1. B5Bi3O12 (space group Pnma): DFT (r2SCAN) smallest separation ΔE_min to the next band for near-edge hole states 0.00 eV, hole effective mass in the lightest direction 2.25 mₑ, m_h* along the heaviest direction 5.14 mₑ, abs(E_v↑ − E_v↓) 0.00 eV, energy separation between the highest and second-highest valence bands at the VBM k-point 0.12 eV
2. Na2Mg3Mo4O16 (sodium magnesium molybdenum oxide) (space group P1): DFT (r2SCAN) smallest separation ΔE_min to the next band for near-edge hole states 0.05 eV, abs(E_v↑ − E_v↓) 0.00 eV